## AcCN2F (space group P21/m, No. 11)
hybrid DFT (HSE06) results
calculated min. direct gap: 4.943 eV

## InGa4As3Sb2(11-20) slab (space group R3m, No. 160), film thickness 4.2 Å
hybrid DFT (HSE06) results
calculated min. direct gap: 2.147 eV

## germanium telluride (space group P212121, No. 19), 2D sheet, 2L
hybrid DFT (HSE06) results
calculated min. direct gap: 1.483 eV

## LiBaP (space group P63/mmc), (11-20) surface, 11.2 Å film
WC results
calculated min. direct gap: 0.654 eV

## Cd2Zn3S2Se3(100) slab (space group Imm2, No. 44), film thickness 6.0 Å
DFT (r2SCAN) results
calculated min. direct gap: 2.024 eV

## BaGaSnH(11-20) slab (space group P3m1, No. 156), film thickness 11.3 Å
r2SCAN+SOC results
calculated min. direct gap: 0.797 eV

## In3Ga2P4Sb (space group Cm)
hybrid DFT (HSE06) results
calculated min. direct gap: 1.067 eV

## Ag3PTe4 (space group Pmn21, No. 31)
hybrid DFT (HSE06) results
calculated min. direct gap: 0.743 eV

## InGa2Al2P5 (space group Cm, No. 8)
r2SCAN+SOC results
calculated min. direct gap: 2.166 eV

## Mg2Zn3Se5(100) slab (space group I-4m2, No. 119), film thickness 6.1 Å
HISS results
calculated min. direct gap: 3.257 eV

## In3Ga2P3Sb2 (space group Cm), (010) surface, 6.3 Å film
HISS results
calculated min. direct gap: 1.417 eV

## thortveitite-type Ca2As2O7 (space group C2/m)
PBEsol+D3(BJ) results
calculated min. direct gap: 3.785 eV